Calculated properties

| compound | symmetry | case | theory | remark | result |
|---|---|---|---|---|---|
| lithium strontium rhenium oxide LiSr2ReO6 | I4/m | (100) surface plane, 5.5 Å film | DFT (PBEsol) | - | average nearest-neighbor distance 1.888 angstrom; height difference between the highest and lowest nuclei in the film 5.632 angstrom; shortest nearest-neighbor distance 1.751 angstrom |
| BAlAs2 | P-4m2 | neutral Al-on-B antisite, 32-atom cell, from the pure elements | revPBE+D3(BJ) | doubtful: it includes the strain energy of another functional's geometry | E_f -1.74 eV |